First-principles data

r2SCAN predicts that TiCu₂ [Cmcm, orthorhombic] has a phonon cut-off frequency ν_max of 284 cm-1, a phonon band centre of 183 cm-1, a Debye characteristic temperature from the first moment of the phonon spectrum of 351 K, a width of the widest forbidden frequency range between phonon bands of 0 cm-1, an E_ZPE of 34.0 meV atom⁻¹ and a specific isochoric heat capacity c_v at T = 298 K of 0.399 kJ/(kg K). r2SCAN with spin–orbit coupling gives KAg₂SbS₄ [I-42m, tetragonal] (remark: The undoped crystal's own electrons and holes change the coefficient by 10 μV/K or more up to 10¹⁹ per cm³ at 900 K, and the second set's often at heavier doping and lower temperature too. Those values hang on the gap, and on giving electrons and holes the same relaxation time. r2SCAN usually makes a gap too narrow. HSE06 gives these bands a gap of 1.28 eV) an intrinsic Seebeck coefficient at 300 K of -386 uV/K, an intrinsic Seebeck coefficient at 600 K of -205 uV/K and an intrinsic Seebeck coefficient at 900 K of -139 uV/K. r2SCAN gives Mg₆Sn₂Si [Immm, orthorhombic] a relative change in cell parameter a (%) for a relative volume change of 1% of 0.34, a per cent change in b-axis length for a unit-cell volume change of 1 per cent of 0.32 and a percentage change in lattice constant c for a volume change of 1% of 0.33. r2SCAN predicts that CuCrO₄ [C2/c, monoclinic] (remark: without LO-TO splitting) has a maximum zone-center phonon frequency (no LO-TO splitting) of 978 cm-1.